Task: estimate the PBE result for half-Heusler PdTiSb.
Answer: net spin moment 0.27 μ_B/atom

Q: What does PBEsol give for tetragonal CdMg2Ca2 (I4/mmm) (wavelength: 532, thickness: 10)?
A: The CIELAB chroma is 7, the solar absorptivity of a planar surface is 24 %, the daylight transmittance at a film thickness of 10 nm is 43 %, the width of the spectral range with hyperbolic behavior is 0.00 eV and the reflectance difference between polarizations at 532 nm is 2 points.

Q: What does r²SCAN+rVV10 give for Te3SeO8 (P21)?
A: The net spin moment is 0.00 μ_B/atom.

Task: estimate the r²SCAN result for BaPb2S3 (P-3m1).
Answer: ion-clamped dielectric constant (r²SCAN) 8.26

Task: estimate the r²SCAN result for rhombohedral B2C2O7 (R32).
Answer: highest Γ-point phonon frequency without LO–TO splitting 1620 cm^-1

Q: What does r²SCAN, from the optical spectrum give for Li2MgHg (F-43m)?
A: The ω_p,intra is 7.12 eV.

Q: What does PBE give for hexagonal ZnHf2C (P6_3/mmc)?
A: The enthalpy of formation is -0.54 eV/atom.

Q: What does r²SCAN+rVV10 give for orthorhombic SnSr2Se4 (Ama2)?
A: The enthalpy of formation is -1.54 eV/atom.

Q: What does r²SCAN+rVV10, averaged at 300 K give for orthorhombic Sc2Sr3O5I2 (Cmcm)?
A: The average hole effective mass is 1.22 m₀.

Task: estimate the r²SCAN result for filled skutterudite Fe4ThP12.
Answer: static dielectric constant 35.2

Q: What does r²SCAN+rVV10 give for triclinic MoSe2O7 (P1)?
A: The static dielectric constant is 12.1.

Task: estimate the r²SCAN result for tetragonal AlY2Ge2 (P4/mbm).
Answer: net spin moment 0.00 μ_B/atom

Task: estimate the r²SCAN result for Tm2S3 (Pnma).
Answer: enthalpy of formation -2.37 eV/atom

Q: What does the Bethe-Salpeter equation (on r²SCAN's bands) give for orthorhombic antimony trioxide (Pnma)?
A: The BSE-calculated electron–hole binding energy of the lowest-lying spin-singlet exciton is 0.416 eV, the splitting between the lowest singlet and the lowest bright exciton is 43 meV, the energy of the first non-dark singlet exciton relative to the lowest singlet is 43 meV, the first bright exciton's total oscillator strength is 0.68 per nm³ and the oscillator strength of the first bright exciton along its strongest polarization direction is 2.0 per nm³.

Q: What does r²SCAN, of the electrons alone give for triclinic GaInS2 (P-1)?
A: The birefringence δ is 0.549 and the refractive index (RI) is 2.741.

Task: estimate the r²SCAN result for tetragonal Al2Zn4CaGe2 (P4/mmm).
Answer: theoretical density 5.31 g/cc, E_coh 2.69 eV/atom and density of states at the Fermi energy 0.273 per eV per atom

Q: What does a fit to the RPA's screening (on r²SCAN's bands) give for tetragonal InBaLiAs2 (I-4m2)?
A: The inverse screening length is 1.18 Å⁻¹.

Task: estimate the r²SCAN result for monoclinic W2TaKO9 (Cm).
Answer: static dielectric constant 68.0

Task: estimate the r²SCAN result for tetragonal sodium azide (I4/mcm).
Answer: cell volume per atom 12.7 Å3/atom

Task: estimate the PET-OMAD, harmonic, on a structure that the potential relaxed and DFT didn't result for trigonal CdSrSbH (P-3m1) (element: Sr).
Answer: wavenumber of the lowest-lying q = 0 optical phonon computed with an ML potential (negative for an unstable mode) 55 cm^-1, highest Γ-point phonon frequency without LO-TO splitting (machine-learning potential) 1232 cm^-1, MLIP-predicted frequency of the softest cell-doubling mode (negative for an unstable mode) 16 cm^-1, largest imaginary phonon frequency from a machine-learning potential (given as negative, 0 if none) 0 cm^-1, highest phonon frequency from a machine-learned interatomic potential 1232 cm^-1 and mean phonon frequency ⟨ω⟩ (MLIP) 271 cm^-1

Q: What does r²SCAN+rVV10 give for monoclinic NbTaK2O6 (Cm)?
A: The theoretical density is 5.84 g/cc, the decomposition energy (negative if stable) is 1 meV/atom and the E_coh is 6.31 eV/atom.

Task: estimate the HSE06, of the electrons alone, at long wavelengths result for monoclinic ScCN2F (C2/m).
Answer: birefringence δ 0.606 and refractive index (RI) 1.782

Task: estimate the r²SCAN result for monoclinic AgPH2Se2 (C2/m).
Answer: electron effective mass for density of states calculations 0.80 m₀, m*_e along the lightest axis 0.33 m₀, maximum directional electron effective mass 0.86 m₀, vertical energy gap from the conduction band edge to the next band up 1.16 eV, DOS effective mass m_d* for holes 1.90 m₀ and hole effective mass in the lightest direction 0.42 m₀

Q: What does HSE06 give for orthorhombic CuYS2 (Pnma)?
A: The calculated energy band gap is 2.67 eV.